Simulation summary

Tl2H2TeSe (P-1)
functional: r2SCAN+D3(BJ)
maximum zone-centre phonon frequency ω_max of the modelled cell: 4342 cm^-1
formation energy referenced to the P-1 phases of TlHSe and TlHTe: 4.642 meV atom⁻¹

KTaAs2 (I-42d)
functional: PBEsol
calculated Eg (direct): 0.739 eV

W2IrPt (Pmmm)
functional: r2SCAN
mean atomic volume: 15.1 Å3/atom

V4NbTa (F-43m)
functional: HSE06
E_f: -0.13 eV/atom

Pt3PdNb2Ti6 (I4mm)
functional: PET-OMAD-S (machine-learned potential)
maximum zone-centre phonon frequency ω_max of the modelled cell: 277.6 cm^-1

ZnMgS2 (I-42d), +3% uniaxial strain along [110], other dimensions held
functional: MS1
elastic strain energy: 6.778 meV atom⁻¹
stress along the uniaxial loading direction (positive for tension): 3.453 GPa

ZnLaSi3 (I-4m2)
functional: BEEF-vdW
density of states N(E) averaged over approximately EF ± 0.2 eV: 0.477 states/eV per atom

YbCs2Cl4 (I4/mmm), at 1.5 GPa
functional: SevenNet-0 (machine-learned potential)
remark: without LO-TO splitting
ω_max(Γ): 248 cm^-1

tetragonal SiS2 (I-42d), +1.6% biaxial strain in the (110) plane
functional: M06
calculated electronic band gap: 5.06 eV

GePb8C (R3m)
functional: HSE12
density of states N(E) averaged over approximately EF ± 0.2 eV: 0.246 states/eV per atom

Ru2Ge (Immm)
functional: OFR2
mean atomic volume: 14.3 Å3/atom

In5As3Sb2 (Imm2)
functional: PBEsol
wavenumber of the lowest-lying optical phonon at the Brillouin zone centre (negative if imaginary): 34.18 cm^-1
mean phonon thermal conductivity κph at a temperature of 300 K: 8.785 W m⁻¹ K⁻¹
direction-averaged lattice contribution to the thermal conductivity at 300 K with every element isotopically pure: 8.803 W m⁻¹ K⁻¹